At the HSE06 on r2SCAN+rVV10 geometries level, polar orthorhombic Hf₀.₅Zr₀.₅O₂ (space group 29) with a cation-site Ce fraction of 6.25% ((111) film at -2% biaxial strain, one quasi-random Hf15Zr15Ce2O64 cell, lowest unconstrained path found for polarization reversal in 32 formula units) (remark: not checked against measurements) shows an activation barrier for ferroelectric switching of 18.8 meV per formula unit.